## aluminum nitride, Ca-Ca pair (CaAl–CaAl), charge -1, spin 1/2, about Cs symmetry, nucleus: N with 4 Al at 1.88 to 1.91 Å, 2.89 Å from the atom with the most spin, mean of 2 alike
hybrid DFT (HSE06) results
p-orbital spin population in the atom's PAW sphere: 0.013 electrons

## monoclinic HfO2 (P21/c), W on Hf's site next to interstitial H, charge -1, spin 1, about C1 symmetry, nucleus: O with 3 Hf at 2.15 to 2.19 Å and 1 W at 2.28 Å, 2.28 Å from the atom with the most spin
hybrid DFT (HSE06) results
p-orbital spin population in the atom's PAW sphere: 0.020 electrons